DFT results

W₅Ag₂(110) surface (C2/m), film 4.4 angstroms in thickness by r2SCAN → work function 4.4 eV
Na₂TaNbO₆ (R3) by DD-RSH-CAM → calculated band gap 5.3 eV
K2PbSeTe (P21/m), (010) surface, 11.3 Å film by PBEsol+D3 → electron affinity χ 2.6 eV
Sr₂ZrSnO₆(010) surface (P2₁/c), film 8.7 angstroms in thickness by HSE06 → electron affinity χ 2.7 eV
inverse trirutile WV₂O₆(001) surface, film 4.3 angstroms in thickness by r2SCAN → work function 3.5 eV
TiCu₃S₄ (P4̄3m) by r2SCAN → electronic DOS in a window of about ±0.4 eV centered on the Fermi energy 0.715 states/eV per atom
rutile nickel difluoride (P4₂/mnm), Sb_Ni, substituted fraction x = 1/8 by r2SCAN+rVV10 (remark: doubtful: the moment doesn't fit the electron count, so bands are partly filled on this k-mesh) → net spin magnetic moment per cell 2.084 μB, maximum site-projected spin moment 1.709 μB
CeSn₃S₈ (Pm3̄m) by r2SCAN (remark: doubtful: the cell and its end members may not have kept one structure) → formation energy referenced to the Fm3̄m phases of CeS₂ and SnS₂ 17.63 meV atom⁻¹
Ba₄GeBr₄ (C2/m) by r2SCAN → calculated maximum gap around the Fermi energy 0.575 eV, calculated energy separation between the highest filled and lowest empty states 0.575 eV
Mg9Si5 (P63/m), Au substituting for Si (site 3 of 3), 1 in 10 by r2SCAN+rVV10 (remark: doubtful: it includes the strain energy of another functional's geometry) → energy of substitution -0.5 eV
MnSi2 (I4/mmm), (001) surface, 3.7 Å film by BLYP+SOC → work function 4.4 eV
CrB-type tantalum monoboride, Hf_Ta, substituted fraction x = 1/14 by optB86b-vdW → electronic DOS in a window of about ±0.4 eV centered on the Fermi energy 0.195 states/eV per atom